Calculated properties

TiSi2O6(001) (#5) by r²SCAN → ionization potential 8.5 eV
Dy2Se2S(101) (#62) by r²SCAN+rVV10 (remark: 4f levels left out) → ionization potential 6.2 eV
Ca2PtO4 (Cmmm), (201) surface by r²SCAN → ionization potential 4.2 eV
AgMgGaTe3(010) (#9) by r²SCAN → ionization potential 5.4 eV